Simulation summary

Compound; Space group; Case; Method; Remark; Result
TiCl2F2 + HF → TiClF3 + HCl (gas-phase protonolysis); -; -; transition-state theory with Eckart tunneling on ωB97M-V//ωB97X-D3(BJ); this method missed its lab check on rates; "log10 per-collision reaction probability (HPL, 100 °C) -7.4; log10 per-collision reaction probability (HPL, 200 °C) -6.7; log10 per-collision reaction probability (HPL, 300 °C) -6.2; log10 per-collision reaction probability (HPL, 400 °C) -5.9"
hexagonal wurtzite Zn0.67Mg0.33O with 4.17% anion-site Se doping; -; cell and ions relaxed to zero stress, single Zn32Mg16O46Se2 SQS cell; LDA; not checked against measurements; "unit-cell dimension a 3.234 angstrom; c-axis lattice parameter 5.161 angstrom"
monoclinic HfO2; P21/c; Al on Hf's site next to a vacancy of O, on the O site with 4 Hf neighbours at a mean 2.20 Å, net spin 0 μB at charge -1 and 1 μB at charge -2; HSE; "the pair isn't bound at some charges; from an extrapolated curve; such values missed their lab check"; "lattice relaxation energy in charge state -2, starting from the relaxed structure of charge state -1 0.68 eV; S_HR in charge state -2, from the geometry of charge state -1 18"
amorphous In-Zn oxide (In:Zn = 1:3); -; O atom (bonded to 4 Zn at 1.89 to 2.21 Å), defect-free, quenched sample 6; r²SCAN; "such values missed their lab check; a learned potential made the glass"; "NQCC C_Q for ¹⁷O 3.10 MHz; electric field gradient asymmetry parameter 0.54"
Ta2AlC; P63/mmc; Li diffusing by the vacancy mechanism, substitutional on the Al site, paired with V_Al; r²SCAN; "not checked against measurements; activation energies built on it missed their lab check"; "barrier to migration parallel to the (001) plane 0.85 eV; energy of the highest solute–vacancy exchange transition state above the lowest-energy solute–vacancy pair 0.85 eV"
2-atom Mo cluster on the bare InP(110) surface; -; most stable structure found, including reactions with the surface; rev-vdW-DF2; "the same calculation in r2SCAN+rVV10 missed its lab check; an atom lies within the surface; the lowest form lies wholly beneath the top layer; it reacts with the surface, and a lower structure may well be missing"; "binding energy per atom relative to isolated adatoms (positive = bound) 0.44 eV; energy per metal atom referenced to the bulk phase of the metal 1.44 eV"
the gas-phase dissociative ionization e⁻ + Ga(SMe)3 → Ga(SMe)2⁺ + SMe + 2 e⁻; -; -; CCSD(T)//ωB97X-D3(BJ); not checked against measurements; thermochemical threshold at 0 K 10.16 eV
interstitial Co in amorphous Ta2O5; -; lowest-energy site per supercell, averaged over supercells; r²SCAN; "not checked against measurements; a learned potential made the glass"; "E(3+/2+) - E_VBM 0.93 eV; E(2+/+) - E_VBM 2.87 eV"
additional Ar atom in a-TaN; -; averaged over cells, tunneling neglected; RPBE + harmonic transition-state theory on rescaled r2SCAN geometries and vibrations; "not checked against measurements; a saddle's energy may be too low, if the glass itself settled; leaves out a cell with no converged saddle; for H in metallic glasses such barriers are mostly above the measured ones; a learned potential made the glass; may be off by several orders of magnitude"; "log₁₀ D (D in m²/s) at 25 °C -92.6; log₁₀ D (D in m²/s) at 100 °C -75.4; log₁₀ D (D in m²/s) at 400 °C -45.0"
CH3CH2OH adsorbed on Ru(0001) precovered with 1.3 cod per nm²; -; 1.59 nm² cell, cod: 1,5-cyclooctadiene; RPBE//rev-vdW-DF2; the same calculation in rev-vdW-DF2 missed its lab check on clean surfaces; chemisorption or physisorption energy (negative if bound) 0.17 eV
zinc-blende GaAs; F-43m; Cu on Ga's site next to N on As's site, charge -2, C3v symmetry, local vibrational mode: the 2nd highest of 2; r²SCAN; -; "mode frequency (harmonic) 394 cm-1; harmonic wavenumber for a supercell of 64 lattice sites with single-k-point sampling 399 cm-1; localised-mode wavenumber in the harmonic approximation for ¹⁵N rather than ¹⁴N on the defect's N site 381 cm-1"
CoCp2 adsorbed on bare NiSi(010), in the setting Pnma, whose b is the shortest axis; -; non-dissociative adsorption, θ = 0.89 nm⁻²; r2SCAN+rVV10; "partly dissociated, with a bond stretched by over 18%; the thin slab distorts; the surface is metastable, as it has a lower form; a bond of the surface opens"; "adsorption-induced deformation energy of the surface 0.36 eV; E(adsorbate in adsorbed geometry) − E(relaxed free adsorbate) 3.40 eV; interaction energy of the strained adsorbate and surface in the distortion/interaction analysis -6.00 eV; nonlocal correlation contribution to the adsorption energy (dispersion) -0.83 eV"
aqueous-phase reaction of HF, aided by H3O⁺, with the silicon nitride model compound Si(NHSiH3)(OH)2-NHSiH3 to break the Si–N bond; -; with 3 extra water molecules treated explicitly, 1 mol L⁻¹ preassembled etchant, via an associative pathway; r2SCAN-D4/SMD//B3LYP-D4; "this method missed its lab check; rough, as its top isn't a saddle; ωB97M-V's Si-N barriers are far below those from measured etch rates"; "maximum Gibbs energy rise from the reactants or any minimum to a later transition state at 25 °C 28.6 kJ mol⁻¹; lg(k/s⁻¹) per bond from Eyring theory at 25 °C and c(preassociated etchant) = 1 mol/L 7.8"
AlF3; -; recoiling Al atom, α-AlF3 structure, bonded to 6 F, 176-atom cell at 0 K, kicked about 3° off [11-20], 38° from pointing at a bonded neighbour, on a line that passes 0.2 Å from the Al atom 4.8 Å ahead; r2SCAN molecular dynamics; not checked against measurements; stored defect energy after relaxation (61.6 eV PKA) 11.06 eV
3C-gallium(III) phosphide; -; N_P-S_P, charge +1, Cs symmetry, local vibrational mode: the 2nd highest of 3; r²SCAN; -; change in harmonic vibrational frequency on ¹⁵N labelling of the ¹⁴N atom of the defect -14.5 cm-1
Sb at an Ti site in a-Ti35Al15N50; -; site-averaged; r²SCAN; "not checked against measurements; a learned potential made the glass; some hops don't start from their lowest state; only 1 site gave a value; sites were chosen for an easy hop of the host's atom"; "solute–vacancy binding energy for an adjacent Ti vacancy (positive = attraction) 0.31 eV; activation energy of the vacancy hop relative to that of Ti itself (difference in barriers minus vacancy binding) -0.48 eV"
amorphous Ga-Zn oxide (Ga:Zn = 5:1); -; "O atom (bonded to 3 Ga; 3.07 Å from the defect) at an O vacancy with one H 3.9 Å away (charge +1; as H on metal; the missing O was bonded to 3 Ga; the metals nearest to the vacant site are Ga at 1.8 Å, Ga at 2.1 Å, Ga at 2.4 Å, Ga at 2.9 Å and Ga at 3.2 Å)"; HSE06 on r2SCAN geometries; "such values missed their lab check; a learned potential made the glass"; NQCC C_Q for ¹⁷O 6.24 MHz
intermediate of the gas-phase ligand exchange Ir(acac)(cod) + SiH(CH3)3 → IrH(cod) + Si(CH3)3(OC(CH3)(CHC(CH3)(O))); -; "singlet, whose only reacting bonds are the old Ir-O and the new Ir-H; acac: acetylacetonate, cod: 1,5-cyclooctadiene"; ωB97M-V//ωB97X-D3(BJ); not checked against measurements; enthalpy at 298 K with respect to the infinitely separated reactants -37.5 kJ mol⁻¹
Si(100)-2×1 surface saturated with H–Si–Si–OH dimers, all oriented the same way within a row; -; "F atom (in a molecule with no bond to the surface; bonded to Cl; accepting an H bond from O; one of 2 alike) of intact adsorbed ClF3, adsorbate coverage of 0.85 per nm²"; HSE06 ΔSCF on r2SCAN+rVV10 geometries; "the surface is metastable, as it has a lower form; at best metastable, as a reacted form is lower; less sure, as electrons probably drifted into a level that the hole pulls down"; F 1s BE (vs. E_vac of the adsorbate-free surface, one-point calibration to experiment) 688.70 eV
bimolecular gas-phase exchange SiH2F2 + BH3 → SiH3F + BH2F; -; -; ωB97X-D3(BJ); -; "d(Si–H) of the new bond in the first product 1.48 angstrom; Mayer's bond order for the new silicon-hydrogen bond in the first-listed product 0.95; q_Hirshfeld(Si) in product 1 0.43 e; distance between the newly bonded B and F atoms in the second product 1.32 angstrom; B–F Mayer bond order in the second product (new bond) 1.21; B Hirshfeld charge (product 2) 0.26 e"
non-crystalline In–Ga–Zn oxide with [In]:[Ga]:[Zn] = 2:3:1; -; "O atom (bonded to 2 In and 1 Ga; to 1 In and 2 Ga without the defect; 3.22 Å from the defect) at an O vacancy (charge 0; the missing O was bonded to 2 In and 1 Ga; nearest metals Ga at 1.5 Å, In at 2.4 Å, In at 2.5 Å, Zn at 2.9 Å and Ga at 2.9 Å)"; HSE06 on r2SCAN geometries; "such values missed their lab check; a learned potential made the glass"; NQCC C_Q for ¹⁷O 5.62 MHz
SiO2 on InGaZnO4 (both amorphous); -; "In atom (bonded to 5 O at 2.08 to 2.20 Å; 3.4 Å from the defect's centre; 6.4 Å into the amorphous InGaZnO4 from the other interface) at an O vacancy with added 2 H (charge +4; 6.0 Å into the amorphous InGaZnO4 from the interface) in a stack"; HSE; "one small model of the interface; includes a wider rearrangement of the stack; an unsure alignment; the passivant doesn't stay bonded at the defect"; IAO partial charge on In in the ground state 1.19 e
a-SiBCN (8 at.% H, Si28B24N54C8H10 supercell); -; reaction Si-N + CH3OH → Si-OCH3 + H-N of one molecule with one Si-N bond, at one 1.77 Å bond picked for a low transition state, with the attacked Si bonded to 3 N and 1 C, and the leaving N to 1 H, 1 B and 1 Si at angles of 108° and 146° to the bond; r2SCAN+rVV10; "the glass is a bond-switching model; other bonds change too; this glass's gap and easiest reactions may be those of defects"; "zero-point correction ΔE_ZPE for the intact molecule adjacent to the bond before reaction (vs. isolated molecule and pristine glass) 0.08 eV; zero-point vibrational energy (ZPVE) correction to the saddle-point energy relative to the free molecule and the gas-free glass 0.07 eV; ZPE correction to ΔE_rxn (relative to the separated gas molecule and glass) 0.14 eV"
reaction Co(acac)2(g) + 1/2 chd(g) → Co(s) + 9/2 C2H4(g) + 4 CO(g); -; acac: acetylacetonate, chd: 1,3-cyclohexadiene; ωB97M-V with measured sublimation enthalpies; this method missed its lab check; 298 K reaction enthalpy 5.29 eV
beta-Ga2O3; C2/m; C on O's site next to interstitial Li, charge 0, spin 1/2, on the O site with 4 Ga at a mean 2.01 Å, about C1 symmetry, nucleus: C with 4 Ga at 1.92 to 2.23 Å and 1 Li at 2.17 Å, part of the defect and with the most spin; HSE; this charge is never the stable one; "¹³C hyperfine A-tensor eigenvalue closest to zero -14.4 MHz; ¹³C hyperfine principal value A_2 (intermediate in magnitude) -15.1 MHz; A(¹³C) principal value (largest in magnitude) 163 MHz; core spin-polarisation contribution to the ¹³C Fermi contact term -67.7 MHz"
orthorhombic antimony sulfide; -; K_Sb defect, 4c site, 6-fold coordinated by sulfur, average site–S distance 2.84 Å; r2SCAN+rVV10 with HSE06 band edges; -; "E(0/2-) - E_VBM 0.50 eV; E_CBM - E(0/2-) 1.32 eV"
HfO2/SiO2/Si0.75Ge0.25(001) (channel strained to Si); -; "Si atom (bonded to 1 H at 1.48 Å and 3 Si at 2.32 to 2.35 Å; bonded to the added H; 4.7 Å into the Si0.75Ge0.25 from the Si0.75Ge0.25/SiO2 interface at the channel's upper face) at N on Si's site with added H (charge 0; 3.2 Å into the Si0.75Ge0.25 from the Si0.75Ge0.25/SiO2 interface at the channel's upper face) in a stack"; PBEsol ΔSCF on HSE06 geometries; "atoms' shifts narrowly missed their lab check; one small model of the interface; the alloy is an ordered stand-in; the frozen core made Si's shifts 12% too large in test molecules"; "ΔBE (Si 2p, same atom, with defect minus without) -0.33 eV; initial-state term of ΔE_B(Si 2p) relative to the same atom in the defect-free model -0.51 eV; contribution of final-state screening to the silicon 2p XPS shift compared with the same atom without the defect 0.18 eV"
amorphous InGaZnO4 of low density (5.24 g/cm³); -; "Ga atom (with a share of the trapped electrons; neighbours O at 1.86, 1.89 and 1.95 Å; nearest metal Ga at 2.58 Å; 1.44 Å from the defect) at an O vacancy with one H 2.1 Å away (charge -1; as H on metal; the missing O was bonded to 2 Ga and 1 Zn; the metals nearest to the vacant site are Ga at 1.4 Å, Ga at 1.4 Å, Zn at 1.9 Å, Ga at 3.8 Å and In at 3.8 Å)"; LAK on r2SCAN geometries; "such values missed their lab check; a learned potential made the glass; metals trap two of the electrons, and in HSE06 such forms are almost never as stable as charge +1"; "C_Q(⁷¹Ga) -17.3 MHz; electric field gradient asymmetry parameter 0.59"
the gas-phase abstraction SiCl(CH3)3 + Br → SiCl(CH2)(CH3)2 + HBr; -; -; transition-state theory with Eckart tunneling on ωB97M-V//ωB97X-D3(BJ); a lower saddle may exist; "log10 per-collision reaction probability (HPL, 100 °C) -10.6; log10 per-collision reaction probability (HPL, 200 °C) -8.8; log10 per-collision reaction probability (HPL, 300 °C) -7.6; log10 per-collision reaction probability (HPL, 400 °C) -6.7"
surface reaction CF3C(O)CHC(CF2)OH* → CF2C(O)CHC(CF3)O* + H* over η2-CuAl(001) (Al/Cu termination, b < c < a setting); -; -; RPBE//rev-vdW-DF2; the surface itself rearranges; forward barrier E_a,fwd, referenced to the adsorbed reactant 0.90 eV
4H-silicon carbide; -; Si_C-F_i, 4H polytype, charge 0, spin 1/2, on the hexagonal site of C, about Cs symmetry, nucleus: C with 4 Si at 1.85 to 1.91 Å, 3.19 Å from the atom with the most spin, mean of 2 alike; PBEsol on HSE06 geometries; this charge is never the stable one; "¹³C isotropic hyperfine parameter a_iso 5.66 MHz; dipolar ¹³C hyperfine coupling constant T (A∥ = a_iso + 2T) 4.71 MHz; ∫(ρ↑ − ρ↓) dV over the atom's Voronoi cell 0.042 electrons"
lithium aluminide; Fd-3m; rearranged defect that began as O on Li's site; LAK + defect scattering theory; "not checked against measurements; a host atom left its site as it relaxed"; residual resistivity per atomic percent in the dilute limit 164 μΩ cm per at.%